Within LAK, Si$_2$GeC (Cm) (4 GPa) is found to have a computed band-gap energy of 0.00 eV.

Within GW (G0W0 from PBE), ScAlN2 (P4/mmm) is found to have a computed band-gap energy of 1.84 eV.